When D8m W5Si3 is calculated with r2SCAN+rVV10, the magnetic moment per atom is 0.00 μB per atom.
When tetragonal Ba2NiScAsO3 (P4/nmm, tetragonal) is calculated with r²SCAN, the cell volume per atom is 17.7 Å³ per atom.
We ran r²SCAN on cubic CaYRuH6(331) surface (F-43m, cubic) and found that its γ_surf is 0.83 J m⁻².
When monoclinic Li2Sn2S3 (C2/m, monoclinic) is calculated with r2SCAN+rVV10, the E_f is -0.91 eV/atom.